DFT results

At the r2SCAN+rVV10 level, the reaction O-AlMe2* + MeOH → O-AlMe(OMe)* + CH4 (co-reactant's ligand exchange; following O-H* + AlMe3 → O-AlMe2* + CH4; the grafted Al is bonded to one O and one OH of the surface) on α-cristobalite SiO2(101) with a single-silanol surface concentration of 4.9 × 10¹⁴ cm⁻² (1.63 nm² cell) shows a product bond length r(Al–O) for the newly formed bond of 1.73 Å and a product bond length r(H–O) for the newly formed bond of 0.97 Å.
At the r2SCAN+rVV10 level, the reaction O-AlH2(NEtMe2)* + H2O → O-AlH(OH)(NEtMe2)* + H2 (co-reactant's ligand exchange; following O-H* + AlH3(NEtMe2) → O-AlH2(NEtMe2)* + H2; the grafted Al is bonded to one O and one OH of the surface) on hydroxylated α-Al2O3(0001), with 15.3 bridging OH per nm² (1.37 nm² cell) (remark: other bonds change too) shows a product-state bond length of the newly formed Al–O bond of 1.85 Å and a product-state bond length of the newly formed H–O bond of 0.98 Å.